Calculated properties

## the aqueous cleavage of the Si-O bond of Si(OH)2F-OSiH3 (a cluster model of SiO2) by OH⁻, 6 further explicit waters, etchant at 1 mol/L, associative path
r²SCAN-D4/SMD//B3LYP-D4 results
remark: this method missed its lab check
complexation free energy at 25 °C (reactant complex minus separated reactants): -35.8 kJ/mol
ΔG of TS1 for Si-O bond formation at 25 °C with respect to the separate reactants: 13.1 kJ/mol
Gibbs free energy of the first intermediate (adduct) relative to the separated reactants at 25 °C: 10.0 kJ/mol
Gibbs free energy change from the separated reactants to the second intermediate, an adduct, at 25 °C: 15.5 kJ/mol
relative free energy ΔG of the adduct INT3 at 25 °C with the separated reactants as reference: -30.0 kJ/mol
free energy of the Si–O bond-breaking transition state TS4 relative to the isolated reactants at 25 °C: 5.0 kJ/mol

## zinc-blende SiGe, Mn_Si center, an ordered alloy, charge +1, spin 1, about Td symmetry, nucleus: Ge with 3 Si at 2.39 Å and 1 Mn at 2.51 Å, 2.51 Å from the atom with the most spin, mean of 4 alike
DD-PBE0 on HSE06 geometries results
remark: may be spin-contaminated; the isotropic part lacks core polarization
isotropic hyperfine coupling A_iso of the ⁷³Ge nucleus: 14.0 MHz
⁷³Ge dipolar hyperfine constant T (A∥ = a_iso + 2T): 4.57 MHz

## m-zirconium oxide, nearest-neighbor Si_Zr–Nb_Zr pair, charge 0, spin 1/2, about C1 symmetry, nucleus: Nb with 7 O at 2.00 to 2.51 Å, part of the defect and with the most spin
PBEsol on HSE06 geometries results
remark: not checked against measurements
eQV_zz/h of the ⁹³Nb nucleus: 90.3 MHz

## (2×2)-O/Ru(0001), 0.25 ML in hcp hollow sites, band of the antisymmetric Ru-O stretch of O bonded to four Ru (the higher in wavenumber of 2 such; one mode per cell) at the reacting site after the step RuCp2 → Ru(C5H5)* + C5H5*, cell area 1.0 nm²
rev-vdW-DF2 results
remark: such values missed their lab check in r2SCAN+rVV10; another conformer than in r2SCAN+rVV10; the product may have lower forms
harm. freq.: 505 cm⁻¹

## c-boron nitride, Mgᵢ center, neutral, defect concentration 1 × 10²⁰ cm⁻³
HSE06 (partly with r²SCAN force constants) + T-matrix and Boltzmann transport results
remark: the same calculation in r2SCAN missed its lab check; from a small supercell, whose images affect the defect strongly
lattice thermal conductivity at 300 K with defect scattering from force-constant changes only (defect mass neglected): 291 W/m·K

## 2H-molybdenum(IV) sulfide, nearest-neighbor Re_Mo–C_S pair, 2H polytype, at the measured lattice, charge +1, Cs symmetry, local vibrational mode: the 2nd highest of 3, mainly a stretch of Re-C
r2SCAN meta-GGA results
Δω_harm (¹²C→¹³C at defect C): -23.2 cm⁻¹

## gaseous BaC18H38N8, the monomer of Ba2(C9H19N4)4 (C9H19N4 has SMILES CC(=CC(C)=NN(C)C)[N-]N(C)C), from the crystal with space group P-1, 1 formula unit per primitive cell
rev-vdW-DF2 results
molecular dipole moment: 0.48 D

## cubic tungsten (W) (Pm-3n), K_W center, most stable of the symmetry-inequivalent sites
r2SCAN meta-GGA results
remark: not checked against measurements
dissolution energy of K, referenced to bulk K: 8.18 eV

## clean Ir(111), C atom (in C2H5Ga; bonded to 3 H and C) of reacted GaEt3 (split into C2H5Ga (on Ir) and 2 × C2H5 (on Ir)), at a coverage of 0.98/nm²
RPBE ΔSCF on r²SCAN+rVV10 geometries results
remark: not checked against measurements; other products may be lower; a charge-transfer final state, so the main line may lie higher
C 1s core-level shift vs. C bonded to 3 H and C in gaseous TEGa (adsorbate-free surface work function added): -0.37 eV

## Ni3Si (Pm-3m), I trapped at a vacancy of Si, I next to 12 Ni, including the vacancy's formation, I taken from I2 gas, removed Si referred to the pure element
r2SCAN meta-GGA results
remark: not checked against measurements
E_sol (no ZPE): 4.64 eV
E_sol (with ZPE): 4.67 eV

## a-In-Zn-O (cation ratio In:Zn = 1:1), hydroxyl's O at interstitial H (charge +1)
LAK with a full core hole on r²SCAN geometries results
remark: such values missed their lab check; a learned potential made the glass; some sites aren't minima in HSE06; some sites include a lasting rearrangement of the glass
⟨ΔE_centroid⟩ (O K-edge XAS, same atom with defect minus without, mean over the 6 sites bonded to 1 In and 2 Zn): 1.01 eV
site-matched ΔEc of the O K edge relative to the pristine host, averaged over 4 sites bonded to 3 Zn: 0.95 eV

## HfO2 (Pca21), Sc on Hf's site next to Si on Hf's site, charge -2, spin 1/2, about C1 symmetry, nucleus: O with 1 Si at 1.68 Å and 2 Hf at 2.17 to 2.22 Å, 1.68 Å from the atom with the most spin
HSE06 hybrid DFT results
remark: the electron may be partly the host's own
principal component of A(¹⁷O) with the smallest absolute value: -57.2 MHz
intermediate-magnitude principal value of the ¹⁷O hyperfine tensor: -58.2 MHz
¹⁷O A-tensor eigenvalue of largest magnitude: -90.0 MHz
A_iso^core(¹⁷O): 7.55 MHz

## nitrogen vacancy with an added fluorine atom near the interface of Si₃N₄ deposited on the polar faces of GaN, interface 1, GaN (0001) (Ga face)/amorphous Si₃N₄, d = 5.1 Å into the Si₃N₄
HSE06 hybrid DFT results
remark: one site in one model; includes a wider rearrangement of the stack; not checked against measurements
energy of reaction for passivation, with the atomic chemical potential fixed by F₂ molecules and EF at the centre of the GaN band gap (negative if energy is released): -3.32 eV
passivation energy using HF, liberating 1/2 H₂, negative when exothermic, with EF at gap centre of GaN: -0.42 eV

## Mo diffusion along the coincidence interface of Rh(111) with Si-terminated 3C-SiC(111), matched at 4:3 surface cells, rotated by 30°, SiC strained by 0.7% and 0.7%
r2SCAN meta-GGA results
remark: this method missed its lab check; an idealized interface
energy penalty for substitutional occupancy by Mo relative to its most stable state there: 0.00 eV
E(Mo_Rh + V_Rh pair) − E(most stable Mo state there): 1.28 eV

## Co_Mo–V_Se complex in free-standing monolayer 2H-MoSe₂
HSE06 hybrid DFT results
remark: such sites, shapes and spins missed their lab check
minimum Co–Se distance for defect charge -2: 2.23 angstrom
atomic charge of Co by Bader partitioning, total charge -2: 0.38 e

## gallium(III) phosphide (GaP), nearest-neighbor Vac_Ga–Si_Ga pair, charge -1, spin 1/2, about C1 symmetry, nucleus: P with 4 Ga at 2.36 to 2.38 Å, 3.84 Å from the atom with the most spin, the higher in isotropic coupling's size of 2 such
HSE06 hybrid DFT results
remark: the isotropic part lacks core polarization
A_iso(³¹P): 39.9 MHz
b(³¹P) (A∥ = a + 2b): 15.2 MHz

## O₂ on Al/Cu-terminated η2-CuAl(001) (axis setting b < c < a)
rev-vdW-DF2 results
remark: some starts fell apart, so it may be short-lived
shortest O–Al bond length between adsorbate and surface: 1.80 angstrom
adsorbate O–O bond length: 1.48 angstrom

## a-Ga-Zn-O (cation ratio Ga:Zn = 1:1), Ga atom (bonded to 4 O; 3.59 Å from the defect) at interstitial H (charge +1; as a hydroxyl; nearest metals Zn at 2.3 Å, Zn at 2.4 Å, Zn at 2.4 Å, Zn at 2.6 Å and Ga at 3.6 Å)
r2SCAN meta-GGA results
remark: not checked against measurements; a learned potential made the glass; without the cell's charged background, about 0.2 eV higher per unit of positive charge; with the core hole its sign may differ
ΔEB(Ga 1s, initial state) with respect to the pristine-film Ga average: 0.34 eV
ΔEB(Ga 1s, initial state) with respect to the same site in the defect-free cell: 0.02 eV

## Ta3N5 (Cmcm), Sc on Ta's site, on the 4c site with 6 N neighbours at a mean 2.08 Å
r²SCAN with HSE06 band edges results
zero-phonon line (ZPL) for hole capture at q = +1: 1.21 eV
dFC (hole capture, initial charge state +1): 0.75 eV
crossing-point barrier for nonradiative multiphonon hole capture by the center in charge state +1: 0.07 eV

## an interstitial O2 molecule in amorphous In-Ga-Zn oxide (In:Ga:Zn = 1:4:1), at a site beside a void where it rests at charge 0 as a triplet O2 molecule, with O bonded to no metal, and O bonded to In at 2.50 Å
HSE06 hybrid DFT results
remark: a learned potential made the glass; not checked against measurements, and a related check on crystals missed; one site in one model
transition level ε(0/−2) measured down from the CBM: 0.90 eV
transition level ε(0/−1) measured down from the CBM: 1.01 eV
transition level ε(−1/−2) measured down from the CBM: 0.80 eV

## amorphous 4:1:1 indium-gallium-zinc oxide, In atom (neighbours O at 2.08, 2.11, 2.11 and 2.24 Å; nearest metal Ga at 2.66 Å; 3.11 Å from the defect) at an O vacancy holding one H (charge 0; as H on metal; the missing O was bonded to 3 In; nearest metals In at 1.9 Å, In at 2.3 Å, In at 2.8 Å, In at 3.1 Å and Ga at 3.1 Å)
r2SCAN meta-GGA results
remark: not checked against measurements; a learned potential made the glass; the structure isn't a minimum in HSE06; this method's Ga and In couplings were 30 to 70% too small in two measured radicals; the isotropic part lacks core polarization; this form is never the stable one in HSE06
A_iso(¹¹⁵In): 2035 MHz
¹¹⁵In A-tensor principal value (smallest by absolute value): 1973 MHz
principal value of A(¹¹⁵In) with the second-largest magnitude: 1975 MHz
¹¹⁵In HFCC (largest-magnitude principal component): 2158 MHz

## isolated Zn adatom on Al(110)
GGA-PBEsol results
remark: the same calculation in r2SCAN+rVV10 missed its lab check on barriers
Ea for hopping along the fast-diffusion direction: 0.372 eV
hopping barrier in the direction with the second-lowest diffusion barrier: 0.733 eV
activation barrier for atomic exchange between the adatom and the surface layer: 0.403 eV

## pristine rutile TiO₂(110), surface Ti atom (bonded to 4 O, and to 2 F of the adsorbate; 1.2 Å below the adsorbate-free surface's top heavy atom; Ti-O 1.78 to 2.08 Å, Ti-adsorbate F 1.98 to 2.06 Å) beside reacted MoF6 (split into F4MoO (with O from the slab, on O and Ti) and 2 × F (on Ti)), at a coverage of 0.87/nm²
HSE06 ΔSCF on r²SCAN+rVV10 geometries results
remark: its lab check passed, but had no case like this; its calibration, in a metal, may not carry over; other products may be lower; less sure for a transition metal in a compound
EB(Ti 2p3/2) (adsorbate-free surface E_vac = 0, calibrated to one experimental line): 464.03 eV

## otherwise H-covered Si(110), band of the bend of SiH bonded to three Si (2 modes per cell) beside the reacting site before the step Si2H6(g) → SiH3* + SiH3* (at two bonded surface atoms (bare Si and bare Ge)), 1.3 nm² cell
r²SCAN+rVV10 results
remark: not checked against measurements
infrared intensity I⊥ (per cell, field perpendicular to the surface plane): 1.1 km/mol

## dissociation step *CHCHCCHCHCHC → *CCHCHCHC + *C₂H₂ on the (111) facet of Pt
RPBE//rev-vdW-DF2 results
remark: not checked against measurements
ΔrE for separately adsorbed species: -0.35 eV

## the reaction Cu(Me-amd)* → Cu(CH3NC(CH3)NCH2)* + H* on Al-terminated θ-CuAl2(001) precovered with 2.2 Me-amd per nm², 1.83 nm² cell, Me-amd: N,N'-dimethylacetamidinate
rev-vdW-DF2 results
remark: this method missed its lab check on clean surfaces' barriers; the layer has a lower arrangement that the search missed; the surface itself rearranges; the layer rearranges into a higher form than its reference, and a lower one may exist; the clean surface was searched harder than the layer; the clean surface's cell may differ in width
ETS(covered) − ETS(clean), both relative to the gas phase: 1.48 eV

## cubic silicon carbide (SiC) (F-43m), under [211] uniaxial tensile stress
r2SCAN meta-GGA results
volume change at 1% tensile strain: 0.7 %
volume change at 2.5% tensile strain: 1.8 %
volume change at 5% tensile strain: 3.7 %
volume change at 7.5% tensile strain: 5.8 %
volume change at 10% tensile strain: 7.7 %
volume change at 12.5% tensile strain: 9.8 %

## Si-for-Mo substitution at the commensurate interface of tetragonal MoSi₂(110) with two-layer graphene, 0.71 nm² per antisite atom, surface-cell ratio 4:13, rotation angle 13.9°, 2.1% and 1.8% strain applied to graphene
rev-vdW-DF2 results
remark: not checked against measurements; an idealized interface, with no sites tried inside the graphene
E_seg,min (from a substitutional site in bulk MoSi₂, negative if bound): -3.94 eV

## one H atom on free-standing monolayer h-BN with a single B vacancy whose 3 rim atoms are replaced by O
transition-state theory on HSE06-D3(BJ) on r²SCAN+rVV10 geometries results
remark: not checked against measurements; the atom probably desorbs more easily than it passes; rough, by a factor of ten or more; no tunnelling
log10 of the jump frequency in s⁻¹ from the landing site over the through-membrane barrier at 25 °C: -12.3
log10 of the jump frequency in s⁻¹ from the landing site over the through-membrane barrier at 400 °C: 0.6

## clean Rh(111), ordered monolayer of the phosphonic acid C4H11O3P (R-PO(OH)2 → RPO3* + H2, R = butyl), areal density 4.6 nm⁻², 2-molecule supercell
rev-vdW-DF2 results
remark: this kind of calculation missed its lab check; such changes were mostly too negative
work function shift ΔΦ on coating: -1.18 eV

## Si-O bond rupture in the Si(C₆H₅)(OH)₂-OSiH₃ model cluster by HF₂⁻(aq), representing a low-k film or a silane monolayer, extra explicit waters: 3, etchant: 1 M, mechanism: associative, path: alternative to the lowest found
ωB97M-V/C-PCM//B3LYP-D4 results
remark: this method missed its lab check
ΔG‡ at 25 °C (maximum rise in G from the reactants or any prior minimum): 54.8 kJ/mol

## rock-salt-structured BaO with Ba-site Mg substitution (2 in 16 f.u.), one special quasirandom structure, relaxed to σ = 0, space group Cm, pseudocubic a ≤ b ≤ c, single-domain, T = 0 K, constant strain
r²SCAN+rVV10 with PBEsol's Born charges and ε∞ results
remark: this method missed its lab check
lowest principal static dielectric constant: 26.1
principal static dielectric constant ε2 (ε1 ≤ ε2 ≤ ε3): 26.3
largest principal static dielectric constant: 27.4